Relaxed structures from a DFT study of Cu on Ga's site in GaP (F-43m)

They can include metastable forms and reference structures, such as a clean host or a free molecule. Learned potentials proposed many of the starting structures, and made any amorphous part.

A periodic cell (CuGa107P108, charge -2), relaxed in HSE06:
216
Lattice="0 0 16.3558 0 16.3559 0 -16.3559 0 0" pbc="T T T"
Ga -5.449 0.002 0.002
Ga 0 0.004 0
Ga -13.634 2.726 0
Ga -8.178 2.727 0
Ga -2.722 2.726 0
Ga -10.907 5.45 0.002
Ga -5.449 5.45 -0.001
Ga 0 5.448 0
Ga -13.632 8.175 0.002
Ga -8.178 8.176 0
Ga -2.724 8.174 -0.001
Ga -10.906 10.904 0
Ga -5.45 10.904 0
Ga -0.001 10.904 0
Ga -8.178 13.632 0
Ga -2.724 13.633 0.002
P -14.994 1.364 1.367
P -9.539 1.363 1.361
P -4.087 1.363 1.366
P -12.269 4.089 1.366
P -6.817 4.089 1.362
P -1.362 4.087 1.367
P -14.993 6.813 1.366
P -9.542 6.815 1.364
P -4.089 6.814 1.363
P -12.267 9.54 1.364
P -6.815 9.541 1.363
P -1.363 9.542 1.362
P -14.993 12.265 1.361
P -9.541 12.267 1.363
P -4.089 12.268 1.364
P -12.267 14.993 1.361
P -6.814 14.993 1.364
P -1.363 14.995 1.366
Ga -13.629 -0.001 2.733
Ga -8.176 0.002 2.729
Ga -2.712 0.013 2.742
Ga -10.906 2.721 2.728
Ga -5.45 2.731 2.729
Ga 0 2.726 2.747
Ga -13.643 5.438 2.742
Ga -8.179 5.45 2.73
Ga -2.726 5.452 2.735
Ga -10.909 8.173 2.731
Ga -5.45 8.176 2.728
Ga -0.005 8.175 2.729
Ga -13.632 10.902 2.729
Ga -8.178 10.904 2.728
Ga -2.724 10.905 2.73
Ga -16.351 13.631 2.728
Ga -10.905 13.631 2.727
Ga -5.447 13.635 2.731
P -12.264 1.366 4.085
P -6.812 1.363 4.091
P -1.36 1.366 4.108
P -14.996 4.085 4.108
P -9.544 4.089 4.091
P -4.091 4.084 4.087
P -12.27 6.811 4.093
P -6.816 6.814 4.09
P -1.359 6.817 4.087
P -14.993 9.538 4.091
P -9.542 9.54 4.09
P -4.089 9.541 4.09
P -12.267 12.265 4.089
P -6.814 12.268 4.09
P -1.363 12.269 4.091
P -14.996 14.99 4.085
P -9.54 14.993 4.089
P -4.085 14.996 4.093
Ga -16.307 0.034 5.487
Ga -10.912 -0.001 5.451
Ga -5.436 0.013 5.466
Ga -13.664 2.677 5.487
Ga -8.178 2.726 5.456
Ga -2.689 2.773 5.489
Ga -10.92 5.438 5.466
Ga -0.047 5.415 5.489
Ga -5.443 5.452 5.452
Ga -13.643 8.162 5.466
Ga -8.179 8.174 5.454
Ga -2.726 8.169 5.452
Ga -10.907 10.902 5.454
Ga -5.449 10.905 5.454
Ga 0 10.904 5.456
Ga -13.629 13.637 5.451
Ga -8.176 13.633 5.454
Ga -2.713 13.646 5.466
P -9.545 1.364 6.816
P -4.07 1.366 6.819
P -12.287 4.086 6.818
P -6.811 4.088 6.817
P -14.996 6.796 6.819
P -9.544 6.813 6.815
P -4.091 6.817 6.82
P -12.269 9.538 6.815
P -6.817 9.542 6.815
P -1.362 9.537 6.816
P -14.994 12.271 6.816
P -9.539 12.265 6.815
P -4.087 12.269 6.815
P -12.265 14.991 6.818
P -6.813 14.995 6.815
P -1.36 15.012 6.818
P -15.039 1.409 6.858
P -1.316 4.042 6.862
Ga -13.666 0.036 8.128
Ga -2.689 5.415 8.131
Ga -8.178 0.004 8.178
Ga -2.691 0.034 8.227
Ga -10.925 2.726 8.178
Ga -5.431 2.726 8.178
Cu 0 2.726 8.178
Ga -13.664 5.417 8.227
Ga -8.178 5.448 8.178
Ga -10.906 8.176 8.183
Ga -5.45 8.175 8.173
Ga 0 8.157 8.178
Ga -13.634 10.904 8.178
Ga -8.178 10.904 8.177
Ga -2.722 10.904 8.178
Ga -10.906 13.632 8.172
Ga -5.45 13.631 8.183
Ga 0 13.651 8.178
P -12.288 1.367 9.537
P -6.812 1.364 9.54
P -1.32 1.409 9.495
P -15.039 4.046 9.495
P -9.545 4.088 9.54
P -4.07 4.085 9.538
P -12.264 6.819 9.538
P -6.812 6.813 9.541
P -1.36 6.796 9.538
P -14.994 9.537 9.54
P -9.539 9.543 9.541
P -4.087 9.538 9.541
P -12.27 12.271 9.541
P -6.817 12.265 9.541
P -1.362 12.271 9.54
P -14.997 15.014 9.537
P -9.545 14.996 9.541
P -4.093 14.99 9.538
Ga -10.921 0.015 10.889
Ga -5.445 -0.001 10.905
Ga -0.05 0.036 10.868
Ga -8.178 2.726 10.9
Ga -2.691 2.677 10.87
Ga -13.667 2.776 10.868
Ga -16.307 5.417 10.87
Ga -5.436 5.438 10.891
Ga -10.912 5.453 10.905
Ga -13.629 8.171 10.905
Ga -8.176 8.175 10.902
Ga -2.712 8.162 10.891
Ga -10.908 10.906 10.901
Ga -5.449 10.902 10.902
Ga 0 10.904 10.9
Ga -13.645 13.647 10.889
Ga -8.181 13.634 10.901
Ga -2.727 13.637 10.905
P -14.997 1.367 12.246
P -1.36 4.086 12.247
P -9.545 1.363 12.264
P -4.093 1.366 12.27
P -12.265 4.086 12.269
P -6.813 4.089 12.265
P -14.996 6.819 12.27
P -9.54 6.815 12.267
P -4.086 6.811 12.264
P -12.267 9.543 12.267
P -6.814 9.54 12.267
P -1.363 9.538 12.265
P -14.993 12.271 12.264
P -9.543 12.268 12.266
P -4.09 12.265 12.267
P -12.272 14.997 12.262
P -6.817 14.993 12.267
P -1.36 14.991 12.269
Ga -13.645 0.015 13.613
Ga -8.181 0.003 13.626
Ga -2.727 -0.001 13.622
Ga -10.906 2.732 13.628
Ga -5.451 2.721 13.628
Ga 0 2.726 13.609
Ga -2.713 5.438 13.614
Ga -13.629 5.453 13.622
Ga -8.176 5.45 13.627
Ga -16.351 8.176 13.628
Ga -10.905 8.177 13.629
Ga -5.447 8.173 13.625
Ga -13.633 10.906 13.626
Ga -8.178 10.904 13.628
Ga -2.724 10.902 13.627
Ga -10.91 13.636 13.624
Ga -5.451 13.631 13.629
Ga -0.006 13.632 13.628
P -12.27 1.363 14.989
P -6.817 1.363 14.995
P -1.362 1.364 14.989
P -14.994 4.088 14.989
P -9.539 4.089 14.995
P -4.087 4.089 14.99
P -12.267 6.815 14.994
P -6.814 6.815 14.992
P -1.363 6.813 14.99
P -14.993 9.543 14.995
P -9.541 9.541 14.993
P -4.089 9.54 14.992
P -12.268 12.268 14.991
P -6.815 12.267 14.993
P -1.364 12.265 14.995
P -14.993 14.996 14.989
P -9.543 14.993 14.991
P -4.09 14.993 14.994
Ga -10.908 0.003 16.353
Ga -13.633 13.633 16.353
